Computed values

formula	symmetry	system	method	remark	result
AlN (aluminium nitride)	-	N-on-Al antisite defect, net spin moment: 0 μB for charge 0, 1 μB for charge -1, metastable defect configuration for charge 0	HSE06 hybrid DFT	a lower electronic state was found; such values missed their lab check	lattice relaxation energy in charge state 0, starting from the relaxed structure of charge state -1 1.12 eV; HR factor, q = 0, starting at the q = -1 geometry 22; effective phonon energy at charge 0, 0/-1 configuration coordinate 45 meV; lattice relaxation energy in charge state -1, starting from the relaxed structure of charge state 0 1.08 eV; HR factor, q = -1, starting at the q = 0 geometry 22; effective phonon energy at charge -1, 0/-1 configuration coordinate 43 meV
4H-carborundum	-	substitutional Ag impurity at the Si site, Si(h) site, total magnetization 2 μ_B (q = -1) and 1 μ_B (q = -2)	DD-r2SCAN	the spin is unsure; such values missed their lab check	lattice relaxation energy in charge state -1, starting from the relaxed structure of charge state -2 0.27 eV; HR factor, q = -1, starting at the q = -2 geometry 4.3; effective phonon energy at charge -1, -1/-2 configuration coordinate 51 meV; lattice relaxation energy in charge state -2, starting from the relaxed structure of charge state -1 0.28 eV; HR factor, q = -2, starting at the q = -1 geometry 4.2; effective phonon energy at charge -2, -1/-2 configuration coordinate 54 meV
monoclinic HfO2	P21/c	N on O's site, on the O site with 3 Hf neighbours at a mean 2.08 Å, net spin 0 μB at charge +5 and 1 μB at charge +4	HSE06 hybrid DFT	it has rearranged away from the named sites; an unsure charge correction; such values missed their lab check	lattice relaxation energy in charge state +5, starting from the relaxed structure of charge state +4 1.35 eV; HR factor, q = +5, starting at the q = +4 geometry 35; effective phonon energy at charge +5, +5/+4 configuration coordinate 33 meV; lattice relaxation energy in charge state +4, starting from the relaxed structure of charge state +5 1.46 eV; HR factor, q = +4, starting at the q = +5 geometry 35; effective phonon energy at charge +4, +5/+4 configuration coordinate 37 meV
InGaZnO4	P2/m	Li on Zn's site, with its cations ordered, net spin 1 μB at charge 0 and 0 μB at charge -1	r2SCAN meta-GGA	depends on the cell's size; from an extrapolated curve; such values missed their lab check	lattice relaxation energy in charge state 0, starting from the relaxed structure of charge state -1 0.29 eV; HR factor, q = 0, starting at the q = -1 geometry 5.0
Si (elemental silicon)	-	Ga substitutional complexed with interstitial C, net spin moment: 0 μB for charge +1, 1 μB for charge 0, metastable defect configuration for charge 0	HISS	it has rearranged away from the named sites; from an extrapolated curve; such values missed their lab check	lattice relaxation energy in charge state 0, starting from the relaxed structure of charge state +1 0.42 eV
alpha-quartz silicon(IV) oxide	#154	interstitial Na, net spin moment: 1 μB for charge 0, 0 μB for charge -1, metastable defect configuration for charge -1	r2SCAN meta-GGA	one charge is never the lowest (negative U); such values missed their lab check	lattice relaxation energy in charge state 0, starting from the relaxed structure of charge state -1 3.44 eV
β-trisilicon tetranitride	#176	substitutional Sc impurity at the Si site, spin magnetic moments of 1 and 0 μB in charge states 0 and -1, respectively	DD-r2SCAN	such values missed their lab check	lattice relaxation energy in charge state 0, starting from the relaxed structure of charge state -1 0.79 eV; HR factor, q = 0, starting at the q = -1 geometry 11; effective phonon energy at charge 0, 0/-1 configuration coordinate 61 meV; lattice relaxation energy in charge state -1, starting from the relaxed structure of charge state 0 0.94 eV; HR factor, q = -1, starting at the q = 0 geometry 12; effective phonon energy at charge -1, 0/-1 configuration coordinate 70 meV
GaN (gallium mononitride)	-	substitutional As impurity at the N site complexed with a missing Ga atom, spin magnetic moments of 1 and 0 μB in charge states -2 and -3, respectively	HISS	such values missed their lab check	lattice relaxation energy in charge state -2, starting from the relaxed structure of charge state -3 0.56 eV; HR factor, q = -2, starting at the q = -3 geometry 14; effective phonon energy at charge -2, -2/-3 configuration coordinate 32 meV; lattice relaxation energy in charge state -3, starting from the relaxed structure of charge state -2 0.57 eV; HR factor, q = -3, starting at the q = -2 geometry 15; effective phonon energy at charge -3, -2/-3 configuration coordinate 31 meV